Calculated properties

r²SCAN ΔSCF on r²SCAN+rVV10 geometries run on clean Cu2O(111) surface, surface Cu atom (bonded to O, and to Cl of the adsorbate; 0.7 Å below the adsorbate-free surface's top heavy atom; one of 3 alike) beside the adsorbed product of the step HfCl4 → HfCl3* + Cl*, adsorbed at an areal density of 0.81/nm² (remark: its lab check passed, but had no case like this; another termination may be more stable; the surface is metastable, as it has a lower form; the product may have lower forms; less sure, as electrons probably drifted into a level that the hole pulls down; less sure for a transition metal in a compound) finished: Cu 2p3/2 BE shift from the substrate signal = -0.09 eV, final-state contribution to the Cu 2p3/2 core-level shift relative to the substrate peak = 0.20 eV
r²SCAN on r²SCAN+rVV10 geometries run on monoclinic HfO2 (-111) surface after fluorination (18.3 × 10¹⁴ F atoms/cm²), surface O atom (bonded to 3 Hf; 3.3 Å below the adsorbate-free surface's top heavy atom; one of 2 alike) beside intact adsorbed Hf(NMe2)4, adsorbed at an areal density of 0.76/nm² (remark: the surface is metastable, as it has a lower form; a bond of the surface opens) finished: Bader atomic charge q(O) in the electronic ground state = -1.29 e, atoms-in-molecules (AIM) charge on O with the core vacancy present and its charge counted = -0.78 e
ωB97X-D3(BJ) run on gaseous Si(CF3)2⁻, doublet, anion of: bis(trifluoromethyl)silicon finished: Hirshfeld charge of the silicon atom = -0.26 e, Hirshfeld charge on each trifluoromethyl ligand = -0.37 e, Hirshfeld atomic spin population of silicon = 0.80, Hirshfeld spin population on each trifluoromethyl ligand = 0.10
LAK on r²SCAN geometries run on amorphous InGaZnO4 (cooled at 270 K/ps), Ga atom (bonded to 4 O; 3.89 Å from the defect) at an O vacancy (charge 0; the missing O was bonded to 2 In and 1 Ga; nearest metals Ga at 1.6 Å, In at 1.7 Å, In at 2.5 Å, In at 3.5 Å and In at 3.5 Å) (remark: such values missed their lab check; a learned potential made the glass; the sign means little, as η is near 1) finished: C_Q (e²qQ/h) of ⁷¹Ga = 17.6 MHz
transition-state theory on optB88-vdW//r²SCAN+rVV10 run on amorphous Si3N4 surface with 4.3 NH2 nm⁻² and 4.3 NH nm⁻², reaction Hthd → thd* + H* (by O-H scission, opening one of the surface's Si-N bonds; Hthd = 2,2,6,6-tetramethyl-3,5-heptanedione (enol)), A = 2.33 nm², P = 10 Pa (remark: r2SCAN+rVV10 missed its lab check on sticking probabilities; its edge-sharing tetrahedra may be unusually reactive; one patch of a glass that a learned potential made; the product can fall back, so it assumes a further step that takes 1 s; the slab has a lower form; with estimated vibrations) finished: base-10 logarithm of the per-site net rate in s⁻¹ at 150 °C, assuming no competing reactions = -6.6, base-10 logarithm of the per-site net rate in s⁻¹ at 250 °C, assuming no competing reactions = -8.2, base-10 logarithm of the per-site net rate in s⁻¹ at 350 °C, assuming no competing reactions = -9.4, base-10 logarithm of the per-site net rate in s⁻¹ at 450 °C, assuming no competing reactions = -10.2
ωB97M-V/C-PCM//B3LYP-D4 with no outer waters run on the aqueous equilibrium [Si(C2O4)(OH)4]²⁻ + C2H2O4 ⇌ [Si(C2O4)2(OH)2]²⁻ + 2 H2O, ligand, in any protonation state: oxalate (remark: not checked against measurements, and ωB97M-V/SMD's mean absolute error on binding constants is 8.1 log units) finished: decadic logarithm of Keq at 25 °C = 21.1
r2SCAN run on As DB [one Al, one Ga, one In back-bonded] near the Al2O3/As-terminated In0.5Ga0.5As(001) interface, 1.1 Å into the In0.5Ga0.5As from interface 1, the upper As-terminated (001) face of In0.5Ga0.5As against Al2O3, total charge 0, reaction: among the atoms of As• + H2O, a step that breaks O-H and forms As-H (remark: one path at one site in one model; a more direct path may be much lower; may include a change elsewhere in the stack; not checked against measurements) finished: Ea,fwd = 0.34 eV
ωB97X-D3(BJ) run on gaseous Bi(NH2)3⁻, doublet, anion of: triamidobismuth (remark: the ion is at best metastable) finished: Hirshfeld charge of the bismuth atom = 0.10 e, lowest Hirshfeld charge on a single amido ligand = -0.41 e, maximum Hirshfeld charge among the amido ligands = -0.28 e, Hirshfeld atomic spin population of bismuth = 0.68, lowest spin population (Hirshfeld) on an individual amido ligand = 0.06, maximum Hirshfeld spin population on a single amido ligand = 0.13
RPBE at r²SCAN's lattice run on diamond cubic Si (Fd-3m, cubic), N_i–N_i pair, charge 0, C2h symmetry, local vibrational mode: the 3rd highest of 8, shared by the defect's N and N finished: harmonic vibrational frequency (64-site supercell, single k-point) = 749 1/cm
LAK ΔSCF on r²SCAN geometries run on amorphous ternary oxide containing indium and gallium in a mole ratio of 3 to 1, Ga atom (with a share of the trapped electrons; neighbours O at 1.86, 1.89 and 1.90 Å; nearest metal In at 2.59 Å; 2.46 Å from the defect) at interstitial H (charge -1; as a hydroxyl; nearest metals Ga at 2.5 Å, In at 2.6 Å, In at 2.9 Å, Ga at 3.0 Å and In at 3.1 Å) (remark: not checked against measurements; a learned potential made the glass; metals trap two of the electrons, and in HSE06 such forms are almost never as stable as charge +1; without the cell's charged background, about 0.2 eV higher per unit of positive charge) finished: Ga 2p core-level binding energy shift relative to the Ga average in the defect-free film = -0.23 eV
ωB97M-V//r²SCAN+rVV10 run on HF on 2×1-reconstructed Si0.5Ge0.5(100) with both atoms of each dimer capped by one H, intact molecule, surface coverage 0.82 nm^-2 (remark: not checked against measurements; one random arrangement of the alloy) finished: adsorption energy (negative if bound) = -0.21 eV
RPBE on r²SCAN geometries run on orthorhombic TiSi2 (Fddd, orthorhombic), Ga diffusion by exchange with a vacancy, substitutional on the Si site, paired with a Si vacancy, a < b < c setting, chemical potentials limited by the elemental phases or spontaneous vacancy formation, competing compounds neglected (remark: the same calculation in r2SCAN missed its lab check; diffusion in real samples may be far faster) finished: Ti-rich activation energy for diffusion via equilibrium vacancies = 2.09 eV, Si-rich activation energy for diffusion via equilibrium vacancies = 2.87 eV
PBEsol (partly with r²SCAN force constants) + T-matrix and Boltzmann transport run on zinc-blende AlAs, Fe_i defect, neutral defect with 2 unpaired electrons, concentration 1 × 10²⁰ cm⁻³ (remark: the same calculation in r2SCAN missed its lab check; leaves out scattering by the defect's spin or reorientation) finished: reduction in lattice thermal conductivity at 300 K = 45 %, 1/κ_defective − 1/κ_pristine at 300 K = 12 m K/kW
scalar-relativistic r²SCAN run on isolated neutral Zr–Hg atom pair, putative electronic ground state finished: energy spacing of the two most stable electronic configurations identified at an interatomic distance of 1.5 Å = 0.30 eV, energy spacing of the two most stable electronic configurations identified at an interatomic distance of 1.6 Å = 0.41 eV, energy spacing of the two most stable electronic configurations identified at an interatomic distance of 1.8 Å = 0.46 eV, energy spacing of the two most stable electronic configurations identified at an interatomic distance of 2 Å = 0.52 eV, energy spacing of the two most stable electronic configurations identified at an interatomic distance of 2.2 Å = 0.58 eV, energy spacing of the two most stable electronic configurations identified at an interatomic distance of 2.4 Å = 0.41 eV
B2GP-PLYP-D3(BJ)//ωB97X-D3(BJ) run on gas-phase dissociation SeHMe → SeMe + H (remark: not checked against measurements) finished: dissociation energy at 0 K = 3.07 eV
r2SCAN run on amorphous In-Ga-Zn oxide (In:Ga:Zn = 2:1:2), O atom (bonded to 2 In and 2 Zn; 2.90 Å from the defect) at an O vacancy (charge +2; the missing O was bonded to 2 In and 1 Zn; nearest metals In at 2.3 Å, In at 2.4 Å, Zn at 2.8 Å, In at 2.8 Å and In at 3.1 Å) (remark: such values missed their lab check; a learned potential made the glass) finished: ¹⁷O QCC (C_Q) = 3.33 MHz, quadrupole asymmetry parameter η = 0.20